| Formula | Space group | Functional | Result | experiment |
|---|---|---|---|---|
| iron(II,III) oxide (Fe3O4) | I4_1md | r²SCAN | magnetization M 0.57 Bohr magnetons per atom | Fe3O4 (inverse spinel, Fd-3m): saturation moment per atom = 0.586 μB (low temperature) |
| TlV2O5 | Pmmn | r²SCAN | formation enthalpy -2.31 eV atom⁻¹ | - |